formula & symmetry & case & method & result \\
\hline
BaAgCuBi$_2$ & P4/nmm & same cell size and shape as BaAgCuSb$_2$ & DFT-r2SCAN & ⟨d$_{NN}$⟩ 2.874 Å; Bi-site bond distance averaged over the first neighbor shell 2.781 Å \\
Ta$_3$P$_4$ & Immm & - & PET-OMat-S (machine-learned potential) & V/N 15.6 Å³/atom \\
RbBe$_4$As$_3$ & P4/mmm & - & PBE0-1/3 & computed min. direct gap 2.525 eV \\
tetragonal SmCo2P2 & I4/mmm & under uniaxial strain of -0.8% in the [001] direction & DFT-PBEsol & mean lateral strain ε$_{lat}$ 0.198 % \\
Gd$_2$Mn$_2$O$_7$ & C2/m & ε_[100] = -1.2%, uniaxial & DFT-PBEsol & distance from Gd to its farthest first-shell neighbor 2.320 Å; mean lateral strain ε$_{lat}$ 0.632 % \\
Gd$_3$SnS & Pm$\bar{3}$m & - & DFT-HSE06 & density of states within about 0.2 eV of the Fermi energy 0.592 states/eV per atom; spin polarization around the Fermi energy 40.58 %; maximum spin magnetic moment on a single atom 7.064 Bohr magnetons \\
CuInSnSe$_4$ & Imma & - & EV93 & median of the optical transition energies 3.372 eV \\
sodium phosphide & Pm$\bar{3}$m & - & HISS & computed min. direct gap 1.270 eV; harmonic average of the effective mass of holes over crystal directions 1.359 mₑ; Voigt–Reuss–Hill shear modulus 7.12 GPa; E$_{VRH}$ 18.38 GPa; elastic constant C$_{11}$ 42.53 GPa; elastic constant C$_{12}$ 0.72 GPa \\